DFT results

- Pt1 S2 Se2 W1 (C2/m): HISS+SOC computed band gap 0.0 eV
- Al3 Cu1 Ga1 In1 O8 (R3m), -0.5% (0001) biaxial strain: HSE06 hybrid DFT computed band gap 1.5 eV